PET-OMat-S (machine-learned potential) gives PtSi2Zr (Pmc21) (remark: doubtful: it relaxed to a cell whose proportions differ from the given one's by over 8%; without LO-TO splitting) a highest-frequency Γ mode without LO–TO splitting of 348 1/cm.

MS2 predicts that a (010)-oriented AlAs2Ga3P2 surface (Cm) (9.9 Å slab) (remark: doubtful: it includes the strain energy of another functional's geometry) has a γ_surf of 0.82 J/m².

HSEsol predicts that the (11-20) surface of La2FeAlO6 (R-3) (11.1 Å film) (remark: not the ground state) has a largest local spin magnetic moment μ_spin of 4.008 Bohr magnetons.

DFT (LDA) predicts that Ga_C (site 2 of 2) in C3GeO8 (C2) (1 out of 6) (remark: doubtful: it includes the strain energy of another functional's geometry) has a substitutional energy of -0.75 eV.

DFT-PBEsol predicts that a slab cut parallel to the (010) plane of CoFe (~8 Å thick ({110} of the parent cubic lattice), outermost Fe replaced by Mn) has a work function φ of 4.94 eV.

DFT-PBE gives AlAs2GaInSb (Pm) (remark: doubtful: the gap is so narrow that the bands may be crossed or inverted) a calculated energy gap of 0.03 eV.

PET-OMat-S (machine-learned potential) gives a (100)-oriented As2In3P surface (I-4m2) (6.4 Å slab) a γ_surf of 0.51 J/m².

rev-vdW-DF2 gives a 2D sheet of AlCuSb4Te8 (C2/m) (2-layer) an E_vac − E_VBM of 3.60 eV.

DFT-PBEsol predicts that MoSi6W2 (C2/m) has a minimum nearest-neighbour distance of 2.584 Å.

PBE+D3 predicts that the (010) surface of monoclinic NaOH (P21/m) (15.2 Å film) has an EA of 0.98 eV.

PET-OMAD-S (machine-learned potential) gives As2In3N (Imm2) a mean atomic volume of 23.3 Å³/atom.

revPBE+D3 predicts that a (0001)-oriented β-N4Si3 surface (P63/m) (7.3 Å slab) has an EA of 3.73 eV. As measured, N4Si3 (amorphous) has an electron affinity of 2.1 eV.